Calculated properties

CCSD(T)//ωB97X-D3(BJ) run on fragmentation of an isolated GaH₃(C₂H₄) molecule into GaH₃⁻ and C₂H₄ upon electron attachment (remark: not checked against measurements) finished: thermodynamic threshold energy at 0 K = 0.03 eV
r²SCAN-D4//PBE0-D3(BJ) run on gas-phase reaction Al(SiH3)Cl2 → Al(SiH3)Cl + Cl (remark: not checked against measurements) finished: reaction enthalpy for bond cleavage at 298 K = 478.8 kJ/mol
rev-vdW-DF2 run on solid Sn(dmae)2, molecular crystal, space group Aea2, 2 formula units per primitive cell (remark: this method missed its lab check on differences between like compounds; probably too high, as the crystal has no thermal expansion or disorder) finished: solid-to-vapor entropy change at 1 bar and 298 K = 193 J/(mol K)
CCSD(T)//PBE0-D3(BJ) run on the gas-phase reaction AsH2(NEt2) → AsH2(NHEt) + C2H4 (remark: not checked against measurements) finished: one-step activation enthalpy at 298 K = 267.7 kJ/mol
scalar-relativistic LDA run on an isolated pair of neutral Ti and Cd atoms, lowest electronic state found, relative to the separate atoms (remark: not checked against measurements) finished: interaction energy at a separation of 1.3 Å = 39.23 eV, interaction energy at a separation of 1.4 Å = 26.31 eV, interaction energy at a separation of 1.5 Å = 17.74 eV, interaction energy at a separation of 1.6 Å = 11.73 eV, interaction energy at a separation of 1.8 Å = 4.900 eV, interaction energy at a separation of 2 Å = 1.664 eV
r²SCAN (VASP) run on InSb (F-43m), Ge on In's site at the intrinsic stacking fault on (111), charge +1 finished: Bader charge of Ge at the site nearest the fault plane = 0.1 e, distance from Ge on the site closest to the fault plane to its nearest Sb neighbor = 2.706 Å, distance of the Ge atom from its nominal position when occupying the site nearest the fault plane = 0.01 Å, Q_Bader(Ge), far from the fault = 0.1 e, d_min(Ge–Sb) far from the fault = 2.709 Å, off-center displacement of Ge far from the fault = 0.00 Å
optB88-vdW//rev-vdW-DF2 run on reaction SiCH3* + H* → CH4* + Si* on Si-terminated C54-TiSi2(111) (remark: the same calculation in rev-vdW-DF2 missed its lab check) finished: barrier height from the separately adsorbed reactants = 2.27 eV
transition-state theory on rev-vdW-DF2//r²SCAN+rVV10 run on amorphous HfO₂ with 6.7 OH/nm², MoCl5 adsorbed on a full inhibitor layer of (dimethylamino)trimethylsilane (bound by SiMe3(NMe2) + H* → SiC3H9* + C2H7N; 2.5 per nm²), less one molecule per cell,, in-plane cell area 1.19 nm² (remark: not checked against measurements; one patch of a glass that a learned potential made; with estimated vibrations) finished: activation energy of non-dissociative desorption at 400 °C (Arrhenius) = 1.76 eV, common logarithm of k_des in s⁻¹ for the molecularly adsorbed species leaving intact at 250 °C = 2.1, common logarithm of k_des in s⁻¹ for the molecularly adsorbed species leaving intact at 400 °C = 5.9, common logarithm of k_des in s⁻¹ for the molecularly adsorbed species leaving intact at 550 °C = 8.3
RPBE on PBEsol geometries run on W (Im-3m), Y on W's site at the 1/2⟨111⟩ screw dislocation, Burgers vector 1/2⟨111⟩, line along ⟨111⟩, one defect per 8.2 Å of line (remark: the same calculation in r2SCAN missed its lab check) finished: defect–dislocation binding energy, positive for attraction = 0.46 eV
scalar-relativistic MP2 run on neutral F atom interacting with a neutral Ta atom in vacuum, b = 0 trajectory on the lowest electronic state found, as a function of relative translational energy (remark: not checked against measurements) finished: internuclear separation at closest approach for E = 300 eV = 0.690 Å, internuclear separation at closest approach for E = 1000 eV = 0.4915 Å, internuclear separation at closest approach for E = 3000 eV = 0.3364 Å
ωB97X-D3(BJ) run on gas-phase abstraction Ru(CH2CHCHCH2)(PhEt) + Cl → Ru(cyclo[C(CHCH3)CHCHCHCHCH])(CH2CHCHCH2) + HCl, PhEt: ethylbenzene finished: S(products) − S(reactants) at 298 K and 1 bar = 27.8 J/(mol K), ΔZPE_rxn = -19.1 kJ/mol
HSE06 (partly with r²SCAN force constants) + T-matrix and Boltzmann transport run on cubic BAs (F4̄3m), fluorine-for-arsenic substitution, 1 x 10^20 uncharged defects per cm³, fluorine relaxed away from the ideal site (remark: the same calculation in r2SCAN missed its lab check; from a small supercell, whose images affect the defect strongly) finished: mode-averaged phonon-defect scattering rate at ν = 1.5 THz = 1.5 ns⁻¹, mode-averaged phonon-defect scattering rate at ν = 2 THz = 5.9 ns⁻¹, mode-averaged phonon-defect scattering rate at ν = 3 THz = 120 ns⁻¹, mode-averaged phonon-defect scattering rate at ν = 4 THz = 100 ns⁻¹, mode-averaged phonon-defect scattering rate at ν = 6 THz = 92 ns⁻¹, mode-averaged phonon-defect scattering rate at ν = 8 THz = 98 ns⁻¹
transition-state theory on r²SCAN+rVV10 run on bare Cu(111) slab, tricarbonyl(trimethylenemethane)ruthenium adsorbed on a full inhibitor layer of methanesulfonic acid (bound by MeSO3H → CH3SO3* + ½ H2; 5.4 per nm²), less one molecule per cell,, supercell area 1.48 nm², p_gas = 10 Pa (remark: not checked against measurements; the reference layer relaxed to a lower form; with estimated vibrations) finished: log10 θ_eq of the intact molecule at 250 °C, neglecting reactions = -8.4
CCSD(T)//ωB97X-D3(BJ) run on the gas-phase dissociation SiH3Et → SiH2Et + H (remark: not checked against measurements) finished: dissociation energy at 0 K = 3.93 eV
ωB97M-V with measured sublimation enthalpies and rev-vdW-DF2's formation energy of the solid run on the reaction 2 Co(acac)2(g) + 9 AlH3(N(CH3)3)(g) → Co2Al9(s) + 5 N(CH3)3(g) + 4 CH3CHCH2(g) + 4 C2H4(g) + 4 HCN(g) + 8 CO(g) + 47/2 H2(g), acac: acetylacetonate (remark: this method missed its lab check) finished: reaction enthalpy ΔH at T = 298 K = 15.02 eV
transition-state theory on r²SCAN-D4//ωB97M-V with Lindemann falloff run on gas-phase reaction Sc(acac)3 → Sc(acac)2(CH3) + CH3C(O)CHCO, acac: acetylacetonate (remark: the same calculation in ωB97M-V missed its lab check on main-group rates; the saddle lies below the separated products; a bond opens before this saddle, over an unknown barrier) finished: log10 of an upper bound on the rate constant in s⁻¹ at 300 °C, in 100 Pa of N₂ = -13.1
r²SCAN on r²SCAN+rVV10 geometries run on bare non-crystalline Al₂O₃, surface Al atom (bonded to 4 O; 1.8 Å below the surface's top heavy atom; one of 9 alike) (remark: one small patch, and a learned potential made the glass) finished: net Bader charge of the aluminum atom in the ground state = 2.48 e, Bader charge on core-ionised Al, counting the hole's positive charge = 2.96 e, range of initial-state Al 2p3/2 core-level shifts among like atoms (max − min) = 1.05 eV
HISS run on ordinary Ga–O bond in the vicinity of the interface of amorphous HfO₂ on amorphous InGa₃Zn₂O₈, 1.6 Å into the amorphous InGa3Zn2O8 from interface 2, total charge 0, reaction: Ga-O + H2O → Ga-OH + H-O (remark: one path at one site in one model; not checked against measurements) finished: energy change from the isolated neutral site and gaseous H₂O to the initial state = -0.24 eV, saddle-point energy relative to the neutral site and H₂O at infinite separation = 1.85 eV, final-state energy relative to the isolated neutral site and gas-phase H₂O = 0.01 eV
HISS run on nitrogen substituting for oxygen in amorphous indium gallium zinc oxide (In:Ga:Zn = 1:3:2), nearest neighbors of the original O atom: Ga (1.85 Å), In (2.06 Å), In (2.12 Å), Zn (2.47 Å), E_F = E_C, vs. ½N₂ and ½O₂ (remark: a learned potential made the glass; not checked against measurements, and a related check on crystals missed; a single hole may be bound too weakly; one site in one model) finished: defect formation energy, q = 0 = 4.72 eV
PBE0-D3(BJ)//ωB97X-D3(BJ) run on gas-phase dissociative ionization e⁻ + GaH2(SMe) → GaH(SMe) + H⁺ + 2 e⁻ (remark: not checked against measurements) finished: thermodynamic threshold energy at 0 K = 16.86 eV
HSE06 on r²SCAN geometries run on non-crystalline In–Ga–Zn oxide with [In]:[Ga]:[Zn] = 3:1:2, O atom (bonded to 2 In and 1 Ga at 1.84 to 2.16 Å), pristine structure from quench run 4 (remark: such values missed their lab check; a learned potential made the glass) finished: ¹⁷O quadrupole coupling constant (C_Q) = 6.31 MHz
r²SCAN-D4//ωB97X-D3(BJ) run on gas-phase electron-impact dissociative ionization e + IrFCl → IrCl⁺ + F + 2e (remark: not checked against measurements) finished: thermodynamic threshold energy at 0 K = 13.93 eV
HSE06-D3(BJ)//r²SCAN+rVV10 with a CCSD(T) cluster correction run on 2×1-reconstructed Si(001), otherwise H-terminated, reaction SiCl2(g) → SiCl2* (addition to dangling bonds; the Si atom bridges the two sites) at the two atoms of one dimer (bare Si and bare Si), in-plane supercell area 2.36 nm² (remark: r2SCAN+rVV10 missed its lab check on barriers; a lower path may exist) finished: activation energy from the adsorbed state = 0.99 eV, apparent activation energy (TS relative to the separated reactants) = -1.04 eV, reverse reaction barrier = 1.59 eV
RPBE run on one Ru atom adsorbed on the Ti(0001) slab with an applied equibiaxial tensile strain of 1.5% (remark: not checked against measurements) finished: minimum activation energy for surface diffusion by hopping = 0.252 eV
r²SCAN-D4//ωB97X-D3(BJ) run on gas-phase dissociative electron attachment e⁻ + Al(SiMe3)Cl2 → AlCl2 + SiMe3⁻ (remark: not checked against measurements) finished: thermodynamic threshold energy at 0 K = 2.16 eV
RPBE//rev-vdW-DF2 run on SiH₂F/Ru(0001) (remark: the same calculation in rev-vdW-DF2 missed its lab check; some starts fell apart, so it may be short-lived) finished: reaction energy to form it from the gases HF, SiH₄ and H₂ = -2.84 eV
CCSD(T)//ωB97X-D3(BJ) run on SO + F⁻ channel of DEA to gaseous SOF (remark: not checked against measurements) finished: thermodynamic threshold energy at 0 K = 0.26 eV
ωB97M-V//ωB97X-D3(BJ) run on gas-phase dissociative electron attachment e⁻ + SiF3(Me-amd) → SiF2(Me-amd)⁻ (rearranged) + F, Me-amd: N,N'-dimethylacetamidinato (remark: not checked against measurements) finished: thermodynamic threshold energy at 0 K = 5.18 eV
HSE06 (partly with r²SCAN force constants) + T-matrix and Boltzmann transport run on wurtzite AlN (P63mc), Ge on Al's site, charge -1, no free-carrier scattering, 1e20 defects/cm³ (remark: the same calculation in r2SCAN missed its lab check on dopants that give free carriers; the defect's scattering is probably a little low) finished: mode-averaged phonon-defect scattering rate at ν = 2 THz = 19 ns⁻¹, mode-averaged phonon-defect scattering rate at ν = 3 THz = 380 ns⁻¹, mode-averaged phonon-defect scattering rate at ν = 4 THz = 69 ns⁻¹, mode-averaged phonon-defect scattering rate at ν = 6 THz = 140 ns⁻¹, mode-averaged phonon-defect scattering rate at ν = 8 THz = 130 ns⁻¹, mode-averaged phonon-defect scattering rate at ν = 12 THz = 140 ns⁻¹
r²SCAN+rVV10 run on pristine α-MoO₃(010), ligand transfer O* + SiF4 → O-SiF3* + F*, which hands F to a top Mo atom (originally bonded to 6 O), 1.29 nm² slab cell (remark: the slab may be too thin) finished: d(F–Mo) of the new bond in the product = 1.92 Å, d(Si–O) of the new bond in the product = 1.63 Å
r²SCAN-D4//PBE0-D3(BJ) run on gas-phase reaction Y(SiMe3)3 → Y(SiMe3)2 + SiMe3 (remark: not checked against measurements) finished: reaction enthalpy for bond cleavage at 298 K = 199.9 kJ/mol
r²SCAN-D4//PBE0-D3(BJ) run on gas-phase reaction SeMe2 → SeMe + Me finished: reaction enthalpy for bond cleavage at 298 K = 241.9 kJ/mol